HSE06 on r²SCAN geometries run on amorphous InGaZnO4 (cooled at 3 K/ps), Zn atom (neighbours O at 1.95, 1.99, 2.03 and 2.04 Å; nearest metal Zn at 2.95 Å; 2.43 Å from the defect) at interstitial H (charge +1; as a hydroxyl; nearest metals Ga at 2.3 Å, Zn at 2.4 Å, Zn at 2.5 Å, Ga at 2.6 Å and Zn at 3.2 Å) (remark: such values missed their lab check; a learned potential made the glass; the sign means little, as η is near 1) finished: QCC C_Q for Zn-67 = -17.3 MHz, electric-field-gradient (EFG) asymmetry η = 0.87